Simulation summary

Mo on the Al sublattice at the Σ5 (210)[001] symmetric tilt GB of Cu3Au-type Al₃Sc, most stable solute configuration, Γ = 1/1.12 atoms/nm² by r²SCAN -> shortest Mo-Al distance from the solute 2.67 Å, shortest Mo-Sc distance from the solute 2.93 Å, Voronoi volume of the Mo solute 15.9 Å³